{"compound": "Mo substituting for Si at the (114)[1-10] symmetric tilt grain boundary in C11b WSi2", "system": "substituting for Si 1.7 Å from the boundary plane, one solute atom per 0.82 nm²", "method": "r2SCAN meta-GGA", "remark": "not checked against measurements", "segregation energy relative to a substitutional site in bulk WSi2 (negative = favorable segregation) [eV]": -1.87}